CuAl8 [I4/mmm], (110) surface, 11.9 Å film / r2SCAN / ⟨d_NN⟩: 2.737 Å / film thickness (nucleus to nucleus): 9.910 Å / separation of the closest pair of atoms: 2.719 Å
(010) MnFe₄ surface [Fmmm], 5.9 Å film / PBEsol (remark: doubtful) / ⟨d_NN⟩: 2.395 Å / film thickness (nucleus to nucleus): 3.971 Å / separation of the closest pair of atoms: 2.359 Å
La₆GaSb₂, (101̄0) surface slab, about 15 Å thick (on the ordered crystal's own axes), with Y for the outermost La / PBEsol / ⟨d_NN⟩: 3.127 Å / vertical height h between the lowest and highest atoms: 12.44 Å / nearest-neighbour distance from a substitution site to the rest of the slab: 3.034 Å
(100) TlCu₃Se₂ surface [C2/m], 13.8 Å film / HSE06 / ⟨d_NN⟩: 2.549 Å / film thickness (nucleus to nucleus): 12.47 Å / separation of the closest pair of atoms: 2.326 Å
PbZnSe₂ [P6₃mc], 2D slab, 3 layers / rev-vdW-DF2 / ⟨d_NN⟩: 2.583 Å / vertical height h between the lowest and highest atoms: 20.54 Å / average interlayer distance d: 7.825 Å
(100) AgCu₃ surface [P4/nmm], 6.8 Å film / r2SCAN / ⟨d_NN⟩: 2.493 Å / film thickness (nucleus to nucleus): 5.655 Å / separation of the closest pair of atoms: 2.395 Å
Ca6Mg2N [Fm-3m], (111) surface, 5.9 Å film / r2SCAN / ⟨d_NN⟩: 2.667 Å / film thickness (nucleus to nucleus): 2.736 Å / separation of the closest pair of atoms: 2.425 Å
(110) Y₂CoAl surface [P4/mmm], 9.6 Å film / r2SCAN / ⟨d_NN⟩: 2.921 Å / film thickness (nucleus to nucleus): 7.565 Å / separation of the closest pair of atoms: 2.791 Å
(0001) Pd₃Au₃Ag surface [P6₃/m], 11.7 Å film / r2SCAN / ⟨d_NN⟩: 2.795 Å / film thickness (nucleus to nucleus): 9.460 Å / separation of the closest pair of atoms: 2.775 Å
(001) CsGaSe₂ surface [C2/c], 11.3 Å film / HSE06 / ⟨d_NN⟩: 2.694 Å / film thickness (nucleus to nucleus): 10.28 Å / separation of the closest pair of atoms: 2.230 Å
(101) TlSe-type thallium indium ditelluride surface, 10.8 Å film / PBEsol / ⟨d_NN⟩: 2.894 Å / film thickness (nucleus to nucleus): 9.014 Å / separation of the closest pair of atoms: 2.646 Å
(112̄0) CoPt₂Ni₄ surface [R3m], 5.2 Å film / r2SCAN / ⟨d_NN⟩: 2.427 Å / film thickness (nucleus to nucleus): 4.090 Å / separation of the closest pair of atoms: 2.342 Å
(100) Sc₂Si₃ surface [Fdd2], 9.0 Å film / r2SCAN / ⟨d_NN⟩: 2.554 Å / film thickness (nucleus to nucleus): 8.073 Å / separation of the closest pair of atoms: 2.387 Å
(111) Mg₆Si₂N surface [Fm3̄m], 19.5 Å film / r2SCAN / ⟨d_NN⟩: 2.277 Å / film thickness (nucleus to nucleus): 17.23 Å / separation of the closest pair of atoms: 2.062 Å
(001) AuSn surface [Pnma], 11.1 Å film / PBEsol / ⟨d_NN⟩: 2.801 Å / film thickness (nucleus to nucleus): 9.171 Å / separation of the closest pair of atoms: 2.769 Å
ZrS₂IBr [P1̄], 2D slab, 1 layer / HSE06+D3 / ⟨d_NN⟩: 2.465 Å / vertical height h between the lowest and highest atoms: 3.947 Å / unit-cell edge length a: 6.942 Å / b-axis length: 7.046 Å